First-principles data

compound  symmetry  case  functional  remark  result  measured
Mg2NbN3  C2/c  -  DD-r2SCANH with spin-orbit coupling  -  DD-r2SCANH minimum direct gap minus fundamental gap 0.70 eV  -
VCoY2N4  P21/c  -  r2SCAN  -  mass per unit volume 6.02 g/cm^3; energy relative to competing phases 67 meV per atom; cohesion energy 5.86 eV/atom  -
Hf2CdO5  Cmcm  -  r2SCAN  -  elastic shear modulus 53 GPa; E 143 GPa  -
ZnBeRuLa  Pmma  -  r2SCAN+rVV10  -  volume per atom 18.1 A^3/atom  -
Ti3O4  Pmmm  -  r2SCAN+U  -  elastic shear modulus 69 GPa; E 182 GPa  -
Mg2TaN3  Fddd  (010) surface  r2SCAN  -  E_vac − E_VBM 4.45 eV  -
Sn2ZnAgTa2TiGe  P4/m  -  r2SCAN  -  max. atomic moment 0.45 μ_B; saturation magnetization 0.00 T; unsigned degree of spin polarisation at EF 0.00 %; energetic preference for ferromagnetism over the lowest-lying alternative ordering -14 meV per magnetic atom  -
AlCuBPN4  I-4  -  HSE06  -  calculated energy gap 3.58 eV  -
Sn2MoNb  Pmm2  -  r2SCAN  -  mass per unit volume 8.47 g/cm^3; energy relative to competing phases 111 meV per atom; cohesion energy 4.63 eV/atom; DOS(EF) 0.50 per eV per atom  -
SnCrF7  C2221  -  r2SCAN+U+rVV10  -  formation energy per atom -2.79 eV/atom  -
Cd2Ti  P6/mmm  double counting: fixed, bands: r2scan, kelvin: 600  r2SCAN+DMFT at 600 K with a fixed double counting, paramagnetic  -  band gap of the paramagnetic state from DMFT 0.0 eV; DMFT mass renormalization 1.46; Sommerfeld constant per formula unit calculated within DMFT 10.7 mJ/(mol K²); largest long-lived local moment along one axis in paramagnetic DMFT 0.56 μ_B; maximum DMFT instantaneous local moment √⟨m_z²⟩ 1.84 μ_B  -
NbP2Se7  C2/m  -  r2SCAN+rVV10  -  formation energy per atom -0.34 eV/atom  -
Mn2WB4  Imm2  -  r2SCAN  -  volume per atom 8.9 A^3/atom  -
Mn3VTiZr(12-32)  R3m  -  r2SCAN  -  specific surface energy 2.16 J m⁻²  -
Fe5O8  C2/m  -  r2SCAN+U  -  volume per atom 11.0 A^3/atom  -
Sc4C3  I-43d  -  LAK  -  volume per atom 13.6 A^3/atom  -
SmLaSiO5  P-1  -  r2SCAN  -  formation energy per atom -3.56 eV/atom  -
CuAu-type PtNi(110)  -  -  r2SCAN  -  workfunction 5.06 eV  -
W6Mn23  R-3m  double counting: fixed, bands: pbesol, kelvin: 600  PBEsol+DMFT at 600 K with a fixed double counting  -  DMFT magnetic-ion character of the band-edge states (lesser of the two edge values, 0 if there is no gap or a broad band defines it) 0.00 %; DMFT lasting moment m averaged over the Mn sites 1.09 μ_B  -
BaCa2(AsO4)2  R-3  (01-15) surface  r2SCAN  -  specific surface energy 0.63 J m⁻²  -
Al3Mn2  I4/mmm  nonmagnetic calculation  r2SCAN+rVV10  -  formation energy per atom 0.19 eV/atom  Al3Mn2 (phase not stated): formation enthalpy -15.3 kcal/mol (298 K)
stannite ZnCu2SiS4  -  -  HSE06  -  calculated smallest valence-to-conduction band separation at the same k-point 2.53 eV; mass per unit volume 3.96 g/cm^3; energy relative to competing phases 8 meV per atom  ZnCu2SiS4 (wurtz-stannite, Pmn21): smallest direct gap 3.32 eV (300 K); ZnCu2SiS4 (α, orthorhombic): density 3.964 g/cm³ (X-ray density)
BiSr3O5  P1  -  r2SCAN  -  mass per unit volume 5.96 g/cm^3; energy relative to competing phases 57 meV per atom; cohesion energy 4.82 eV/atom  -
MoHf3Mg  P213  -  r2SCAN  -  formation energy per atom 0.21 eV/atom  -
ordered ZrI1.5Br0.5  Pmn21  -  r2SCAN+rVV10  -  elastic shear modulus 13 GPa; E 34 GPa  -
ReUO6  R-3  -  r2SCAN+rVV10  -  formation energy per atom -2.40 eV/atom  -
MoCoF7  P-1  -  r2SCAN+U+rVV10  -  mass per unit volume 3.76 g/cm^3; energy relative to competing phases 55 meV per atom  -
ZrSr3O5  P21  -  r2SCAN  -  formation energy per atom -3.24 eV/atom  -
ZnCoVTi2Si  Pmmn  -  r2SCAN  the magnetic order is undecided  magnetic moment per atom 0.21 μB/atom  -
SrHf2CoP4  R3m  -  r2SCAN+rVV10  -  formation energy per atom -1.11 eV/atom  -
zincblende MnN  -  -  PBEsol  -  elastic shear modulus 33 GPa; E 97 GPa  -
ZrSe2S  P21/m  -  G0W0@r2SCAN (with r2SCAN's spin-orbit coupling added)  -  calculated Eg^dir (G0W0+SOC) 1.60 eV; calculated direct QP gap minus fundamental QP gap (G_0W_0, SOC included) 0.11 eV  -